Simulation summary

PBEsol run on BiTiSe2 (space group P-6m2) (remark: doubtful) finished: mean density of states in a window of roughly ±0.2 eV centred on EF = 0.665 states/eV per atom